1. bare Rh(111) surface, surface Rh atom (bonded to 9 Rh, and to O of the adsorbate; 0.1 Å above the adsorbate-free surface's top heavy atom) beside intact adsorbed SO2, at a coverage of 1.01/nm²: r²SCAN+rVV10 shortest bond length Rh-Rh 2.65 Å, longest bond length Rh-Rh 2.76 Å, bond length Rh-O (to the adsorbate) 2.14 Å
2. O interstitial in amorphous In-Ga-Zn-O (In:Ga:Zn = 2:3:1), at a site where it rests at charge 0 as a peroxide ion, with O bonded to In at 2.13 Å, In at 2.19 Å, and O bonded to Ga at 2.00 Å, Zn at 2.01 Å, Fermi level at the conduction band minimum, against ½O2: HISS (remark: a learned potential made the glass; not checked against measurements, and a related check on crystals missed; one site in one model) formation energy (charge 0) 0.83 eV, formation energy (charge -2) -1.57 eV
3. amorphous SiO2 surface with Si-CH3 species at an areal density of 4.1 nm⁻², surface C atom (bonded to 3 H, and to C of the adsorbate; 0.1 Å above the adsorbate-free surface's top heavy atom) beside reacted CO2 (turned into C2H3O2 (with CH3 from the slab, on Si)), at a coverage of 0.69/nm²: r²SCAN on r²SCAN+rVV10 geometries (remark: one small patch, and a learned potential made the glass; other products may be lower) Bader charge of C (ground state) 0.00 e, Bader charge of C (with the core hole, counting its charge) -1.14 e
4. Se-substitutional Ni in freestanding ML 1T-PtSe2: dielectric-dependent range-separated hybrid r²SCAN (remark: such values missed their lab check) transition level above valence band (+1/0) 0.36 eV, transition level below conduction band (+1/0) 2.11 eV, transition level relative to the vacuum level (+1/0) -6.08 eV, transition level above valence band (0/-1) 1.98 eV, transition level below conduction band (0/-1) 0.49 eV, transition level relative to the vacuum level (0/-1) -4.46 eV
5. Si(111) with a full layer of H, one on each top Si atom, etch step (*Si)SiH2(OH) + HF(g) → *SiH + SiH2F(OH)(g) (HF breaking the last Si-Si back bond), A = 1.15 nm² per surface cell: ωB97M-V//r²SCAN+rVV10 with a CCSD(T) cluster correction (remark: not checked against measurements) adsorption energy before reaction (negative if bound) -0.38 eV, reaction energy (from the separated reactants to the separated products) -1.29 eV, reaction energy (from the separated reactants to the adsorbed products, before desorption) -1.49 eV, desorption energy of the gaseous product 0.21 eV
6. H_O (one H on an O site) in amorphous In-Ga-Zn oxide with In:Ga:Zn = 1:4:1, mean of the values at the individual sites: hybrid DFT (HSE06) (remark: a learned potential made the glass; not checked against measurements; the RPA puts such levels lower in energy; some of its traps are shallow in r2SCAN, and may ionise in a larger cell) transition level below conduction band (+1/-1) -0.51 eV, transition level below conduction band (+1/-1, after any downhill hop at each charge) -0.58 eV
7. gas-phase dissociative electron attachment e⁻ + TiMe → Ti + CH3⁻: ωB97M-V//ωB97X-D3(BJ) (remark: not checked against measurements; a ground state's spin is unsure) thermochemical threshold energy at 0 K 2.06 eV
8. gaseous Mo(HCOO)Cl3: r²SCAN-D4//ωB97X-D3(BJ) (remark: the singlet is spin-contaminated, so the true gap may be twice this) energy of the singlet relative to the triplet 43.4 kJ/mol